At the DFT-PBEsol level, TiSi3C4 (Amm2) (remark: doubtful) shows a hole mass (harmonic mean over directions) of 1.317 m_e.
At the DFT (r2SCAN) level, PbHg3TeSe3 (Cm, monoclinic) (remark: doubtful) shows a hole mass (harmonic mean over directions) of 1.274 m_e.
According to AK13, Rb2LiTlI4 (P2/m) (remark: doubtful) has a hole mass (harmonic mean over directions) of 1.358 m_e.
At the AM05 level, KHgBiBr3Cl3 (P1, triclinic) (remark: doubtful) shows a hole mass (harmonic mean over directions) of 2.843 m_e.
According to DFT (r2SCAN), MgSiAsP (I212121) has a hole mass (harmonic mean over directions) of 0.318 m_e.
According to DFT (r2SCAN), BaAg2SeTe (P3m1, trigonal) has a hole mass (harmonic mean over directions) of 0.299 m_e.
At the rev-vdW-DF2 level, BaSrZnAsSb (Pm, monoclinic) (remark: doubtful: the gap is so narrow that the bands may be inverted) shows a hole mass (harmonic mean over directions) of 0.130 m_e.
At the MS1 level, Zn2HfO4 (Pbam, orthorhombic) shows a hole mass (harmonic mean over directions) of 1.458 m_e.
According to DFT-PBEsol, Ca2Y2AgAuSe2Te4 (Amm2, orthorhombic) has a hole mass (harmonic mean over directions) of 0.260 m_e, a shear modulus (Hill average) of 24.48 GPa, a Young's modulus (Hill average) of 63.26 GPa, a Poisson's ratio (Hill average) of 0.292 and a longitudinal speed of sound in a polycrystal of 3.579 km/s.
At the optB88-vdW level, AlSiSe (R-3m, rhombohedral) shows a hole mass (harmonic mean over directions) of 0.345 m_e.
At the DFT (LDA) level, RbAlBr6 (P1, triclinic) (remark: doubtful) shows a hole mass (harmonic mean over directions) of 2.168 m_e.
At the DFT-PBEsol level, MgZn2C3N6 (C2/m, monoclinic) (remark: doubtful: it relaxed to a cell whose proportions differ from the given one's by over 8%) shows a hole mass (harmonic mean over directions) of 0.843 m_e, a shear modulus (Hill average) of 29.37 GPa, a Young's modulus (Hill average) of 81.25 GPa, a highest zone-centre vibration of the computed cell of 2100 cm⁻¹, an energy of mixing from MgCN2 and ZnCN2 in the R-3m structure of 0.994 meV/atom and a Poisson's ratio (Hill average) of 0.383.
According to DFT-PBEsol, YInOSe2 (P4/nmm, tetragonal) (remark: doubtful) has a hole mass (harmonic mean over directions) of 0.444 m_e.
At the r2SCAN+rVV10 level, BeAl2TeSe3 (P1, triclinic) (remark: doubtful) shows a hole mass (harmonic mean over directions) of 0.765 m_e.
At the DFT-PBEsol level, Ga3AlBP5 (R3m, rhombohedral) shows a hole mass (harmonic mean over directions) of 0.251 m_e, a shear modulus (Hill average) of 55.60 GPa, a Young's modulus (Hill average) of 139.1 GPa, an elastic constant C11 of 165.7 GPa and an elastic constant C12 of 54.61 GPa.
At the DFT (r2SCAN) level, ordered Ga0.25Al0.75As0.5P0.25Sb0.25 (Pm, monoclinic) shows a hole mass (harmonic mean over directions) of 0.249 m_e, a highest zone-centre vibration of the computed cell of 409.2 cm⁻¹ and an energy of mixing from GaAl3As3Sb and GaAl3P3Sb in the Amm2 structure of 1.049 meV/atom.
At the hybrid DFT (HSE06) level, In3YSb2Te6 (Cm, monoclinic) shows a hole mass (harmonic mean over directions) of 0.700 m_e and an energy of mixing from InYTe2 and InSbTe2 in the R3m structure of 1.894 meV/atom.
According to DFT-PBEsol, FrInSe2 (R-3m, rhombohedral) has a hole mass (harmonic mean over directions) of 0.550 m_e, a shear modulus (Hill average) of 17.35 GPa, a Young's modulus (Hill average) of 45.23 GPa, an elastic constant C11 of 57.89 GPa and an elastic constant C12 of 29.06 GPa.
At the DFT (r2SCAN) level, BaGa2B2O7 (R32, rhombohedral) (remark: doubtful) shows a hole mass (harmonic mean over directions) of 8.683 m_e.
At the DFT-PBEsol level, BaCdS2 (R-3m, rhombohedral) shows a hole mass (harmonic mean over directions) of 0.894 m_e, an elastic constant C11 of 30.82 GPa, an elastic constant C12 of 19.52 GPa, an elastic constant C13 of 24.99 GPa and an elastic constant C33 of 68.32 GPa.
At the DFT (r2SCAN) level, Ba3SSe2 (C2/c) shows a hole mass (harmonic mean over directions) of 0.566 m_e.
According to DFT (r2SCAN), Cs2MgPbSe4 (I-42m, tetragonal) has a hole mass (harmonic mean over directions) of 0.690 m_e.
According to N12, BaMg2P2O8 (R-3, rhombohedral) has a hole mass (harmonic mean over directions) of 2.309 m_e.
At the DFT (r2SCAN) level, PbAl2O4 (P6_322, hexagonal) (remark: doubtful) shows a hole mass (harmonic mean over directions) of 3.758 m_e.